Calculated properties

ordered Cd<sub>0.25</sub>Hg<sub>0.75</sub>Te in P-43m was studied in PET-MAD-S 1.6 (machine-learned potential), where its polycrystalline longitudinal elastic wave velocity v<sub>l</sub> equals 2.613 km/s, its S-wave velocity of the polycrystalline material equals 1.070 km/s and its Debye temperature Θ<sub>D</sub> from the average sound velocity equals 109.8 K.
Within MACE-MPA-0 (machine-learned potential), L21 InAu<sub>2</sub>Tm is found to have a polycrystalline longitudinal elastic wave velocity v<sub>l</sub> of 3.077 km/s, a S-wave velocity of the polycrystalline material of 1.456 km/s and a Debye temperature Θ<sub>D</sub> from the average sound velocity of 176.8 K.
Within DFT (PBEsol), ordered K<sub>0.5</sub>Rb<sub>0.5</sub>Au in Fm-3m is found to have a polycrystalline longitudinal elastic wave velocity v<sub>l</sub> of 2.218 km/s, a S-wave velocity of the polycrystalline material of 1.195 km/s and a Debye temperature Θ<sub>D</sub> from the average sound velocity of 129.3 K.
GaBi in F-43m (on the lattice of GaSb) was studied in PBE+D3(BJ), where its polycrystalline longitudinal elastic wave velocity v<sub>l</sub> equals 3.482 km/s, its S-wave velocity of the polycrystalline material equals 1.694 km/s and its Debye temperature Θ<sub>D</sub> from the average sound velocity equals 184.0 K.